Sr2ScSbO6 in C2/m by PBEsol => volume 13.0 Å³ per atom
La₃AuZn₂ in P4/mmm, #123 by r2SCAN+D3(BJ)-ATM => calculated band gap 0.00 eV
AlB₃Sb₃As in Pm, #6 by r2SCAN+SOC => volume 19.5 Å³ per atom
Pd₂Ni₄ZnCd₅ in I4/mmm, #139 by r2SCAN => lattice constant a 4.197 Å, lattice constant c 20.32 Å, density 9.977 g/cm³, mean distance to the nearest neighbour 2.657 Å, shortest distance from Cd to its first shell of neighbours 2.571 Å, longest distance from Cd to its first shell of neighbours 3.203 Å